{"formula": "transfer of one hydrogen atom from CH3OH* to the surface, leaving CH3O*, on Mo(321) initially covered with 2.4 Cp rings/nm²", "case": "slab cell with a surface area of 1.67 nm²", "xc": "optB88-vdW//rev-vdW-DF2", "remark": "the same calculation in rev-vdW-DF2 missed its lab check on clean surfaces' barriers; the layer has a lower arrangement that the search missed; any barrier to entering the layer is left out", "Ea,app (from the gas-phase reactant) [eV]": -0.41}
{"formula": "conversion of Ru(acac)2(CO)2* to co-adsorbed Ru(CH3C(O)CHC(CH2)O)(acac)(CO)2* and H* on Ru(10-15) covered beforehand with 5.9 NH per nm²", "case": "1.69 nm² cell, acac: acetylacetonate", "xc": "RPBE//rev-vdW-DF2", "remark": "the search may have missed a lower arrangement of the layer", "Ea,app (from the gas-phase reactant) [eV]": 1.55}
{"formula": "transfer of one hydrogen atom from N2H4* to the surface, leaving NH2NH*, on Ir(211) initially covered with 1.6 Cp rings/nm²", "case": "slab cell with a surface area of 1.82 nm²", "xc": "RPBE//rev-vdW-DF2", "remark": "any barrier to entering the layer is left out", "Ea,app (from the gas-phase reactant) [eV]": -0.04}